Task: estimate the r2SCAN+rVV10 result for the removal of one surface atom as Cu(g) on initially unpassivated copper (110) surface with nitrogen adsorbed to an areal density of 16.7 atoms/nm² (in-plane supercell area: 0.72 nm2) (remark: not checked against measurements; a rebuilt layer, which a real surface needn't reach; an upper bound; the slab may be too thin).
Answer: lowest-energy removal cost among the sites examined, any ligands taken off the surface 5.00 eV

Q: What does rev-vdW-DF2//r2SCAN+rVV10 give for the removal of one surface atom as SiCl(g) on Si(100)-(2×1):Cl with one Cl on each dimer atom (in-plane supercell area: 1.18 nm2) (remark: not checked against measurements; an upper bound)?
A: The lowest-energy removal cost among the sites examined, any ligands taken off the surface is 5.74 eV.

Q: What does r2SCAN+rVV10 give for the removal of one surface atom as RuF4(g) on initially unpassivated ruthenium (0001) surface with fluorine adsorbed to an areal density of 7.9 atoms/nm² (in-plane supercell area: 0.76 nm2) (remark: not checked against measurements; an upper bound)?
A: The lowest-energy removal cost among the sites examined, any ligands taken off the surface is 6.96 eV.

Task: estimate the HSE06//r2SCAN+rVV10 result for the removal of one surface atom as GaCl3(g) on initially bare GaN(10-10), after adsorbing 4.1 HCl per nm² (0.99 nm² cell) (remark: not checked against measurements; an upper bound).
Answer: lowest-energy removal cost among the sites examined, any ligands taken off the surface 5.89 eV

Q: What does rev-vdW-DF2//r2SCAN+rVV10 give for the removal of one surface atom as H2O(g) on HCl/β-Ga2O3(010) (reconstructed, initially bare, HCl coverage 10.2 nm⁻²) (in-plane supercell area: 1.37 nm2) (remark: not checked against measurements; a rebuilt layer, which a real surface needn't reach; an upper bound)?
A: The lowest-energy removal cost among the sites examined, any ligands taken off the surface is 0.56 eV.

Task: estimate the HSE06//r2SCAN+rVV10 result for the removal of one surface atom as SiCl4(g) on otherwise bare (10-10) surface of β-Si3N4 with 9.1 Cl adatoms per nm² (in-plane supercell area: 1.32 nm2) (remark: not checked against measurements; a rebuilt layer, which a real surface needn't reach; an upper bound).
Answer: lowest-energy removal cost among the sites examined, any ligands taken off the surface 3.81 eV

Task: estimate the r2SCAN+rVV10 result for the removal of one surface atom as H2O(g) on reconstructed hydroxylated hexagonal La2O3(0001) with OH groups after adsorption of 5.0 HCl/nm² (in-plane supercell area: 1.20 nm2) (remark: not checked against measurements; a rebuilt layer, which a real surface needn't reach; an upper bound).
Answer: lowest-energy removal cost among the sites examined, any ligands taken off the surface 1.17 eV

Task: estimate the rev-vdW-DF2//r2SCAN+rVV10 result for the removal of one surface atom as AlF3(g) on initially unpassivated aluminum (100) surface with fluorine adsorbed to an areal density of 18.9 atoms/nm² (in-plane supercell area: 1.27 nm2) (remark: not checked against measurements; a rebuilt layer, which a real surface needn't reach; an upper bound).
Answer: lowest-energy removal cost among the sites examined, any ligands taken off the surface 2.14 eV

Q: What does HSE06//r2SCAN+rVV10 give for the removal of one surface atom as H2O(g) on rearranged form of amorphous SiO2 with free OH, after adsorbing 5.5 HCl per nm² (1.45 nm² cell) (remark: not checked against measurements; a rebuilt layer, which a real surface needn't reach; an upper bound; one patch of a glass that a learned potential made)?
A: The lowest-energy removal cost among the sites examined, any ligands taken off the surface is 0.44 eV.

Task: estimate the rev-vdW-DF2//r2SCAN+rVV10 result for the removal of one surface atom as NiCl2(g) on Cl-adsorbed NiAl(110) (θ = 8.7 Cl/nm², initially adsorbate-free surface) (in-plane supercell area: 0.92 nm2) (remark: not checked against measurements; an upper bound).
Answer: lowest-energy removal cost among the sites examined, any ligands taken off the surface 4.39 eV

Task: estimate the rev-vdW-DF2//r2SCAN+rVV10 result for the removal of one surface atom as SiCl(g) on Si0.5Ge0.5(100)-(2×1), with one Cl on each dimer atom (in-plane supercell area: 1.23 nm2) (remark: not checked against measurements; an upper bound; one random arrangement of the alloy).
Answer: lowest-energy removal cost among the sites examined, any ligands taken off the surface 4.82 eV

Task: estimate the r2SCAN+rVV10 result for the removal of one surface atom as TiBr4(g) on initially bare rutile TiO2(110), after replacing 3.5 O per nm² by 2 Br each (1.15 nm² cell) (remark: not checked against measurements; an upper bound; sensitive to the slab's thickness).
Answer: lowest-energy removal cost among the sites examined, any ligands taken off the surface 2.72 eV